Calculated properties

Q: What does r²SCAN give for interstitially incorporated Be in amorphous Ru50Ti50 (relaxed from the largest voids, mean over sites) (remark: a learned potential made the glass)?
A: The magnetic moment of Be (at the easiest hop's saddle) is 0 μB and the distance from Be to its nearest atom (at the easiest hop's saddle) is 2.19 Å.